Simulation summary

- trigonal Ba<sub>3</sub>Th<sub>3</sub>Sb<sub>2</sub>As<sub>4</sub> [P-3m1]: r²SCAN+rVV10 mass per unit volume 6.83 g/cm3, decomposition energy ΔE<sub>d</sub> (compound minus competing phases) 16 meV per atom, cohesive energy per atom 5.10 eV per atom
- CsErZnTe3 [Cmcm]: DFT (r2SCAN) mass per unit volume 5.70 g/cm3, decomposition energy ΔE<sub>d</sub> (compound minus competing phases) -26 meV per atom; vs measured: density 5.916 g/cm³ (orthorhombic, 153 K, calculated from X-ray cell)
- rhombohedral Cs<sub>2</sub>Te<sub>4</sub>O<sub>9</sub> [R3m]: DFT (r2SCAN) mass per unit volume 5.13 g/cm3, cohesive energy per atom 3.57 eV per atom
- orthorhombic BaCaCdBiAs [Cmc2<sub>1</sub>]: DFT (r2SCAN) mass per unit volume 5.85 g/cm3, decomposition energy ΔE<sub>d</sub> (compound minus competing phases) 97 meV per atom, cohesive energy per atom 3.03 eV per atom
- Ti3Mo2Si3C [P4/mmm]: DFT (r2SCAN) mass per unit volume 5.77 g/cm3, decomposition energy ΔE<sub>d</sub> (compound minus competing phases) 412 meV per atom, cohesive energy per atom 5.56 eV per atom, N(E<sub>F</sub>) 0.63 per eV per atom
- orthorhombic TaO(AsO<sub>4</sub>) [P2<sub>1</sub>2<sub>1</sub>2<sub>1</sub>]: DFT (r2SCAN) mass per unit volume 5.23 g/cm3, decomposition energy ΔE<sub>d</sub> (compound minus competing phases) -56 meV per atom, cohesive energy per atom 5.80 eV per atom
- LiSn2As2 [R-3m]: r²SCAN+rVV10 mass per unit volume 5.63 g/cm3, decomposition energy ΔE<sub>d</sub> (compound minus competing phases) 5 meV per atom, cohesive energy per atom 3.24 eV per atom, N(E<sub>F</sub>) 0.31 per eV per atom
- rhombohedral LiNiF<sub>6</sub> [R-3]: r²SCAN+U mass per unit volume 3.58 g/cm3, decomposition energy ΔE<sub>d</sub> (compound minus competing phases) 97 meV per atom, N(E<sub>F</sub>) 0.65 per eV per atom